Simulation summary

With rev-vdW-DF2, we obtain for the reaction HCOOH* → CHOH* + O* on W(110) (remark: this method missed its lab check) an activation energy (E<sub>a</sub>) relative to the adsorbed reactant state of 0.35 eV and an E<sub>a</sub>,app (from the gas-phase reactant) of -1.46 eV.
Calculations on Al<sub>0.67</sub>Sc<sub>0.33</sub>N:In (2.08 cat%), layered hexagonal structure with the layers fixed flat (fully relaxed, single Al<sub>31</sub>Sc<sub>16</sub>InN<sub>48</sub> SQS) with r2SCAN+rVV10 yield an effective number of nearest neighbors of N of 4.6 and an average bond length l<sub>av</sub> of N of 2.018 Å.
With ωB97M-V//ωB97X-D3(BJ), we obtain for the gas-phase dissociative electron attachment e⁻ + Ru(CO)4(NCMe) → Ru(CO)4⁻ + MeCN (NCMe: acetonitrile) (remark: not checked against measurements) a thermochemical threshold at 0 K of -0.87 eV.
With r2SCAN, we obtain for an In atom (with a share of the trapped electrons; neighbours O at 2.09, 2.20 and 2.33 Å; nearest metal In at 3.11 Å; 2.05 Å from the defect) at an O vacancy holding one H (charge -1; as H on metal; the missing O was bonded to 3 In; nearest metals In at 2.0 Å, In at 2.0 Å, In at 2.2 Å, In at 3.3 Å and In at 3.8 Å) in amorphous indium-zinc oxide (2:1 In:Zn) (remark: a learned potential made the glass; the structure isn't a minimum in HSE06; it may ionize in a larger cell; metals trap two of the electrons, and in HSE06 such forms are almost never as stable as charge +1; includes a lasting rearrangement of the glass) a Δn<sub>s</sub> in the atomic sphere relative to the same atom without the defect of 0.21.
With HSE06, we obtain for wurtzite Al<sub>0.75</sub>Sc<sub>0.25</sub>N with 2.08% of the anions replaced by P (single-domain, fully relaxed Al<sub>36</sub>Sc<sub>12</sub>PN<sub>47</sub> supercell, one special quasi-random structure) (remark: the same calculation in r2SCAN+rVV10 missed its lab check) a piezoelectric coefficient d<sub>33</sub> of 14.2 pm/V, a piezoelectric coefficient d<sub>31</sub> of -5.2 pm/V, a piezoelectric coefficient d<sub>15</sub> of -2.3 pm/V and a clamped-film piezoelectric coefficient d33,f along c of 8.95 pm/V.
With rev-vdW-DF2, we obtain for a single W-for-Co substitution 0.2 Å under the mixed Al–Co termination of CoAl(110) a W height above the topmost atoms of the clean surface of -0.07 Å, an off-centre displacement of the tungsten atom of 0.13 Å, a r(W–nearest Co) of 2.60 Å, a r(W–nearest Al) of 2.60 Å, a Bader charge on W of -1.32 e and a maximal displacement magnitude among host atoms of 0.24 Å.
Calculations on InP (space group F-43m) doped with 7.3×10²⁰ cm⁻³ Cd occupying 3.7% of the In sublattice (without spin-orbit coupling, r2SCAN+rVV10 cell size and shape kept as before doping, periodically spaced neutral dopants) with HSE06 on r2SCAN geometries (remark: not checked against measurements) yield a free-hole density normalized to the dopant density (p/N<sub>dop</sub>) of 1 and a calculated host bandgap before doping of 1.401 eV.
Calculations on one Te atom replacing Si at a (6,2) stacking fault (double Shockley type) on the (0001) plane of hexagonal SiC (carborundum) (P6<sub>3</sub>mc) (4H polytype, Zhdanov stacking sequence running towards the silicon face, in the 0 charge state) with r2SCAN (VASP) (remark: the charge may not stay on the guest) yield a Q<sub>Bader</sub>(Te), site nearest the fault plane of 1.5 e, a d<sub>min</sub>(Te–C) at the site closest to the fault plane of 2.052 Å, an off-center displacement of Te at the site closest to the fault plane of 0.01 Å, a net atomic charge of Te from Bader analysis, far from the fault of 1.1 e, a distance from Te to its nearest C neighbor in the bulk-like region far from the fault of 2.095 Å and a distance of the Te atom from its ideal site in the bulk-like region far from the fault of 0.36 Å.
Calculations on the etch step *RuOCl + *Cl → RuOCl2(g) (the Ru is an adatom, and takes Cl from the terrace) on Ru(0001) + 1.0 Cl nm⁻² (terrace) (1.01 nm² supercell) with r2SCAN+rVV10 (remark: the open-shell product is less sure) yield a zero-point contribution to ΔE<sub>rxn</sub> to the separated products of -0.04 eV.
With HSE06, we obtain for an Ar interstitial defect in 2H-tungsten(IV) sulfide (P6<sub>3</sub>/mmc) (Δμ<sub>i</sub> = 0 for all elements, relative to the elemental phases) (remark: a lower state may be missing; not checked against measurements) a formation energy (E<sub>F</sub> = E<sub>g</sub>/2) of 4.16 eV, a stable charge state q at midgap E<sub>F</sub> of 0.00 e and a formation energy in the 0 charge state with the Fermi level at the valence band maximum of 4.16 eV.
With PBE0-D3(BJ)//ωB97X-D3(BJ), we obtain for the gas-phase dissociative electron attachment e⁻ + Ga(OAc) → Ga⁻ + OAc (remark: not checked against measurements; an atom's spin-orbit lowering may be too small) a thermochemical threshold at 0 K of 4.18 eV.
With HSE06 on r2SCAN+rVV10 geometries, we obtain for non-polar orthorhombic (Pbcn) HfO2 with Sn on 3.12% of the cation sites and uncompensated vacancies on 3.12% of the O sites (stress-free, one quasi-random Hf31SnO62 cell) (remark: not checked against measurements) a calculated VBM–CBM gap (counting any defect levels) of 2.6 eV.